Simulation summary

DFT-HSE06 run on C4H6N8S2 (space group P21/c, monoclinic), carbon vacancy (VC), site 4e at 0.4 0.07 0.14 finished: (-/0) thermodynamic transition level above the valence band edge = 3.87 eV, (-/0) thermodynamic transition level below the conduction band edge = 0.69 eV, (2-/-) thermodynamic transition level above the valence band edge = 4.09 eV, (2-/-) thermodynamic transition level below the conduction band edge = 0.47 eV
DFT-HSE06 run on TbLiSe2 (space group R-3m, rhombohedral), terbium vacancy (VTb) (remark: further charges may be stable; 4f levels left out) finished: (-/+) thermodynamic transition level above the valence band edge = 0.74 eV, (-/+) thermodynamic transition level below the conduction band edge = 1.57 eV, (3-/-) thermodynamic transition level above the valence band edge = 0.82 eV, (3-/-) thermodynamic transition level below the conduction band edge = 1.48 eV
r2SCAN with HSE06 band edges run on Bi2PdRuHf2 (space group I-42d, tetragonal), ruthenium vacancy (VRu) finished: (+/2+) thermodynamic transition level above the valence band edge = 0.54 eV, (+/2+) thermodynamic transition level below the conduction band edge = 0.02 eV, (0/+) thermodynamic transition level above the valence band edge = 0.55 eV, (0/+) thermodynamic transition level below the conduction band edge = 0.00 eV
DFT-HSE06 run on cubic perovskite CaCsF3, fluorine vacancy (VF) finished: (0/+) thermodynamic transition level above the valence band edge = 6.90 eV, (0/+) thermodynamic transition level below the conduction band edge = 2.34 eV, (-/0) thermodynamic transition level above the valence band edge = 8.60 eV, (-/0) thermodynamic transition level below the conduction band edge = 0.64 eV
r2SCAN with HSE06 band edges run on Al2MgO4 spinel, aluminum antisite on the magnesium site (AlMg) (remark: further charges may be stable) finished: (0/+) thermodynamic transition level above the valence band edge = 7.09 eV, (0/+) thermodynamic transition level below the conduction band edge = 0.09 eV
DFT-HSE06 run on pyrite-type PtP2 (space group Pa-3), Ge on P's site finished: (-/0) thermodynamic transition level above the valence band edge = 0.00 eV, (-/0) thermodynamic transition level below the conduction band edge = 1.68 eV
DD-RSH-CAM run on BaZnCO3F2 (space group P63/m, hexagonal), zinc vacancy (VZn) finished: (2-/-) thermodynamic transition level above the valence band edge = 3.43 eV, (2-/-) thermodynamic transition level below the conduction band edge = 6.45 eV
r2SCAN with HSE06 band edges run on Mg6SeS5 (space group C2/m), Cl on S's site, site 4g at 0 0.33 0 finished: (0/+) thermodynamic transition level above the valence band edge = 3.52 eV, (0/+) thermodynamic transition level below the conduction band edge = 0.02 eV
r2SCAN with HSE06 band edges run on β-AlF3, silicon atom occupying an aluminum lattice site (SiAl), site 8d at 0.25 0.25 0 finished: (-/+) thermodynamic transition level above the valence band edge = 8.60 eV, (-/+) thermodynamic transition level below the conduction band edge = 1.65 eV
DFT-HSE06 run on pyrochlore Y2Ge2O7 (space group Fd-3m, cubic), yttrium self-interstitial (Y_i) (remark: further charges may be stable) finished: (2+/3+) thermodynamic transition level above the valence band edge = 3.12 eV, (2+/3+) thermodynamic transition level below the conduction band edge = 2.07 eV, (+/2+) thermodynamic transition level above the valence band edge = 3.69 eV, (+/2+) thermodynamic transition level below the conduction band edge = 1.50 eV, (0/+) thermodynamic transition level above the valence band edge = 5.17 eV, (0/+) thermodynamic transition level below the conduction band edge = 0.02 eV
r2SCAN+rVV10 with HSE06 band edges run on MoW2Se6 (space group P-6m2, hexagonal), selenium antisite on the molybdenum site (SeMo) finished: (0/+) thermodynamic transition level above the valence band edge = 0.15 eV, (0/+) thermodynamic transition level below the conduction band edge = 1.38 eV, (-/0) thermodynamic transition level above the valence band edge = 0.70 eV, (-/0) thermodynamic transition level below the conduction band edge = 0.83 eV, (2-/-) thermodynamic transition level above the valence band edge = 1.27 eV, (2-/-) thermodynamic transition level below the conduction band edge = 0.26 eV
DFT-HSE06 run on In2SnO5 (space group Cmcm), F on O's site, site 8f at 0 0.05 0.12 finished: (0/+) thermodynamic transition level above the valence band edge = 2.89 eV, (0/+) thermodynamic transition level below the conduction band edge = 0.03 eV